Calculated properties

| crystal | space group | functional | magnitude of the exchange splitting of the conduction band edge [eV] | CB to CB+1 separation ΔE at the CBM k-point [eV] | minimum splitting between the top two valence bands near the VBM [eV] | lowest hole effective mass in any crystal direction [m0] | maximum eigenvalue of the hole effective-mass tensor [m0] | absolute VBM offset between spin channels [eV] |
|---|---|---|---|---|---|---|---|---|
| CaBi₂Se₄ | R-3m, #166 | DFT-r2SCAN | 0.00 | 0.58 | 0.88 | 0.30 | 0.74 | 0.00 |